Computed values

| Crystal | System | Theory | Result |
|---|---|---|---|
| B2 ruthenium monosilicide | +3% biaxial strain parallel to (110), zero out-of-plane strain | DFT-PBEsol | density of states within about 0.2 eV of the Fermi level 0.133 states/eV per atom; energy relative to the unstrained cell 38.88 meV/atom; mean in-plane stress, positive in tension 15.77 GPa |
| antifluorite beryllium carbide | uniaxially strained by -2.25% along [111], zero transverse strain | DFT-PBE | hole mass (harmonic mean over directions) 0.297 m_e |